DFT results

a lone aluminum adatom at a B step on Al(111) whose edge has manganese in every second site was studied in transition-state theory on r2SCAN+rVV10 with PBEsol's prefactor (remark: this method missed its lab check on barriers; the added element's arrangement is assumed), where its per-path rate constant for hopping along the foot of the step at 25 °C equals 14000 s⁻¹, its per-path rate constant for hopping along the foot of the step at 100 °C equals 680000 s⁻¹, its per-path rate constant for hopping along the foot of the step at 250 °C equals 5.9e+07 s⁻¹ and its per-path rate constant for hopping along the foot of the step at 400 °C equals 7e+08 s⁻¹.